DFT results

Calculations on C$_8$H$_9$BF$_5$NS in P$\bar{1}$, triclinic with r²SCAN+rVV10 yield a mean Bader basin volume V$_{Bader}$ of C of 8.5 Å3, a mean Bader basin volume V$_{Bader}$ of H of 6.7 Å3, a mean Bader basin volume V$_{Bader}$ of B of 2.9 Å3, a mean Bader basin volume V$_{Bader}$ of N of 9.8 Å3, a mean Bader basin volume V$_{Bader}$ of S of 26.8 Å3 and a mean Bader basin volume V$_{Bader}$ of F of 15.3 Å3.
Calculations on Co(BC$_4$N$_4$)$_2$·2H$_2$O in C2, monoclinic with r²SCAN+rVV10 yield a mean Bader basin volume V$_{Bader}$ of Co of 8.8 Å3, a mean Bader basin volume V$_{Bader}$ of B of 2.0 Å3, a mean Bader basin volume V$_{Bader}$ of C of 12.0 Å3, a mean Bader basin volume V$_{Bader}$ of O of 19.3 Å3, a mean Bader basin volume V$_{Bader}$ of N of 21.0 Å3 and a mean Bader basin volume V$_{Bader}$ of H of 1.7 Å3.
Calculations on Sb$_2$P$_4$O$_{13}$ in C2/c, monoclinic with r²SCAN+rVV10 yield a mean Bader basin volume V$_{Bader}$ of Sb of 17.3 Å3, a mean Bader basin volume V$_{Bader}$ of P of 2.8 Å3 and a mean Bader basin volume V$_{Bader}$ of O of 15.3 Å3.
With DFT-r2SCAN, we obtain for VB$_3$ in Amm2, orthorhombic a mean Bader basin volume V$_{Bader}$ of V of 8.1 Å3 and a mean Bader basin volume V$_{Bader}$ of B of 7.3 Å3.
Calculations on scheelite-type TcNaO$_4$ in I4$_1$/a, tetragonal with DFT-r2SCAN yield a mean Bader basin volume V$_{Bader}$ of Na of 8.8 Å3, a mean Bader basin volume V$_{Bader}$ of Tc of 9.9 Å3 and a mean Bader basin volume V$_{Bader}$ of O of 15.8 Å3.
With DFT-r2SCAN, we obtain for hexagonal Fe$_7$C$_3$ a mean Bader basin volume V$_{Bader}$ of Fe of 9.3 Å3 and a mean Bader basin volume V$_{Bader}$ of C of 8.7 Å3.
Calculations on WTbB$_4$ in Pbam, orthorhombic with DFT-r2SCAN yield a mean Bader basin volume V$_{Bader}$ of Tb of 14.1 Å3, a mean Bader basin volume V$_{Bader}$ of W of 13.7 Å3 and a mean Bader basin volume V$_{Bader}$ of B of 9.0 Å3.
Calculations on CdBeTe2 in I-42d with r²SCAN+rVV10 yield a mean Bader basin volume V$_{Bader}$ of Cd of 23.6 Å3, a mean Bader basin volume V$_{Bader}$ of Be of 3.1 Å3 and a mean Bader basin volume V$_{Bader}$ of Te of 42.2 Å3.
Calculations on BiGaIn$_2$ in P2$_1$/m, monoclinic with r²SCAN+rVV10 yield a mean Bader basin volume V$_{Bader}$ of In of 25.6 Å3, a mean Bader basin volume V$_{Bader}$ of Ga of 20.6 Å3 and a mean Bader basin volume V$_{Bader}$ of Bi of 32.2 Å3.
Calculations on SnAgYS$_3$ in C2/m, monoclinic with DFT-r2SCAN yield a mean Bader basin volume V$_{Bader}$ of Ag of 19.8 Å3, a mean Bader basin volume V$_{Bader}$ of Y of 14.3 Å3, a mean Bader basin volume V$_{Bader}$ of Sn of 22.7 Å3 and a mean Bader basin volume V$_{Bader}$ of S of 26.3 Å3.
With DFT-r2SCAN, we obtain for Ag$_5$MgY$_6$ in Immm, orthorhombic a mean Bader basin volume V$_{Bader}$ of Y of 18.1 Å3, a mean Bader basin volume V$_{Bader}$ of Mg of 19.4 Å3 and a mean Bader basin volume V$_{Bader}$ of Ag of 32.8 Å3.
Calculations on beta-GeSe$_2$ with r²SCAN+rVV10 yield a mean Bader basin volume V$_{Bader}$ of Ge of 15.2 Å3 and a mean Bader basin volume V$_{Bader}$ of Se of 36.0 Å3.
With r²SCAN+U, we obtain for PuPb$_2$RbBr$_8$ in P2/m, monoclinic a mean Bader basin volume V$_{Bader}$ of Rb of 28.5 Å3, a mean Bader basin volume V$_{Bader}$ of Pb of 26.7 Å3, a mean Bader basin volume V$_{Bader}$ of Pu of 21.8 Å3 and a mean Bader basin volume V$_{Bader}$ of Br of 42.9 Å3.
With r²SCAN+rVV10, we obtain for C$_9$H$_{24}$Ga$_2$N$_2$ in P2/c, monoclinic a mean Bader basin volume V$_{Bader}$ of N of 8.7 Å3, a mean Bader basin volume V$_{Bader}$ of H of 6.8 Å3, a mean Bader basin volume V$_{Bader}$ of Ga of 12.5 Å3 and a mean Bader basin volume V$_{Bader}$ of C of 10.9 Å3.
With DFT-r2SCAN, we obtain for Pr2MgPdO6 in P21/c, monoclinic a mean Bader basin volume V$_{Bader}$ of Pr of 16.5 Å3, a mean Bader basin volume V$_{Bader}$ of Mg of 4.4 Å3, a mean Bader basin volume V$_{Bader}$ of Pd of 10.4 Å3 and a mean Bader basin volume V$_{Bader}$ of O of 12.4 Å3.
Calculations on C17H13CuIN3S in P-1 with r²SCAN+rVV10 yield a mean Bader basin volume V$_{Bader}$ of N of 13.1 Å3, a mean Bader basin volume V$_{Bader}$ of H of 6.6 Å3, a mean Bader basin volume V$_{Bader}$ of Cu of 15.3 Å3, a mean Bader basin volume V$_{Bader}$ of C of 10.6 Å3, a mean Bader basin volume V$_{Bader}$ of S of 30.2 Å3 and a mean Bader basin volume V$_{Bader}$ of I of 53.7 Å3.